DD-PBE0 on HSE06 geometries run on wurtzite GaN [P63mc], Fe on Ga's site next to interstitial Be, charge +1, spin 2, about Cs symmetry, nucleus: Ga with 4 N at 1.92 to 1.96 Å, 3.23 Å from the atom with the most spin (remark: the isotropic part lacks core polarization) finished: isotropic hyperfine parameter a(⁶⁹Ga) = 13.4 MHz, ⁶⁹Ga anisotropic hyperfine parameter b (A∥ = a + 2b) = 1.15 MHz